Computed values

Formula & Space group & System & Theory & Remark & Result \\
\hline
PdRhYZn & F-43m & (110) face, film thickness 6.8 Å & HLE17 & doubtful & DOS within ~0.2 eV of E$_{F}$ 0.547 states/eV per atom \\
BIn$_{3}$N$_{4}$ & P6$_{3}$mc & phosphorus replacing nitrogen (P$_{\mathrm{N}}$) (site 1 of 2), 1/16 substitution & PBEsol & - & ΔE$_{sub}$ 1.17 eV \\
AlCoGe & P4/nmm & (100) face, film thickness 5.8 Å & SOGGA & doubtful: it includes the strain energy of another functional's geometry & surface energy per unit area 1.77 J/m² \\
Ca5Mg4Y & P4/mmm & - & PET-OMat-S (machine-learned potential) & - & E$_{form}$ -0.02 eV atom⁻¹ \\
V-phase AlSc$_{2}$Si$_{2}$ & - & (100) face, film thickness 9.8 Å & HSE06 & doubtful & DOS within ~0.2 eV of E$_{F}$ 0.489 states/eV per atom \\
beta-NOTa & - & tellurium replacing tantalum (Te$_{\mathrm{Ta}}$), dopant: Te, 12.5% & r2SCAN & - & lattice constant a 5.004 Å; b 5.057 Å; lattice parameter c 5.212 Å; mean dopant–neighbour distance over the 7 closest atoms 2.137 Å; change in average atomic volume 1.680 % \\
Ni3Si & Pm-3m & Pt substituting for Ni, 1 in 24 & HSE06 & doubtful: it includes the strain energy of another functional's geometry & ΔE$_{sub}$ -0.20 eV \\
K3NbO2S2 & Fmm2 & - & rMS-RPBEl & - & E$_{form}$ -1.73 eV atom⁻¹ \\
MnV$_{10}$ & C2/m & (001) face, film thickness 9.7 Å & PBEsol & - & DOS within ~0.2 eV of E$_{F}$ 1.416 states/eV per atom \\
AgAs$_{2}$Na$_{5}$S$_{8}$ & Pm & - & M08-HX & - & computed band gap 5.15 eV \\
AgCa$_{2}$CuF$_{2}$Te$_{2}$ & P-4m2 & - & r2SCAN & doubtful & direction-averaged hole mass m$_{h}$ (harmonic mean) 0.529 m_0 \\
AlCaPtSr & R3m & - & r2SCAN & - & E$_{form}$ -0.72 eV atom⁻¹ \\
Br$_{3}$CaTl & P2$_{1}$/m & - & TASK & doubtful & average electron effective mass 0.84 m_0 \\
Nb2TaMo6 & C2/m & - & HSE06 & - & computed band gap 0.00 eV \\
wurtz-stannite CdCu$_{2}$S$_{4}$Si & - & tin replacing copper (Sn$_{\mathrm{Cu}}$), 1/8 substitution & PBEsol & - & ΔE$_{sub}$ 2.33 eV \\
ordered Cd$_{2}$Sn$_{2.5}$Ge$_{0.5}$O$_{8}$ & P-1 & neutral germanium interstitial (Ge$_{\mathrm{i}}$), relative to the pure elements, supercell of 26 atoms & optB88-vdW & doubtful: it includes the strain energy of another functional's geometry & defect formation energy 0.43 eV \\